Computed values

α-Al2O3 [No. 167], nearest-neighbor C(Al)–Zr(Al) pair, charge -1, spin 1/2, about C1 symmetry, nucleus: Al with 6 O at 1.81 to 1.97 Å, 2.68 Å from the atom with the most spin; PBEsol on HSE06 geometries (remark: this charge is never the stable one); ²⁷Al quadrupolar coupling constant: -2.87 MHz; Voronoi spin population of the atom: 0.015 electrons
AlN, nearest-neighbor Ti(Al)–Zn(Al) pair, charge -1, spin 1/2, about Cs symmetry, nucleus: Al with 4 N at 1.87 to 1.91 Å, 3.19 Å from the atom with the most spin, mean of 2 alike; DD-PBE0 on HSE06 geometries; ²⁷Al quadrupolar coupling constant: -2.85 MHz; Voronoi spin population of the atom: 0.006 electrons